DFT results

Formula, System, Method, Remark, ²⁷Al Fermi contact coupling A_iso [MHz], ²⁷Al anisotropic hyperfine constant b (A∥ = a + 2b) [MHz]
sapphire (aluminium oxide), "Ga–Si defect pair (Ga_Al–Si_Al), charge 0, spin 1/2, about C3 symmetry, nucleus: Al with 6 O at 1.83 to 2.00 Å, 3.77 Å from the atom with the most spin, mean of 3 alike", DD-PBE0 on HSE06 geometries, this charge is never the stable one; the isotropic part lacks core polarization, 5.85, 0.35